{"formula": "FeAl6", "sg": "Cmcm", "xc": "r²SCAN", "r2SCAN square-wire resistivity ρ (w = 8 nm, T = 300 K) [μΩ cm]": 43.8}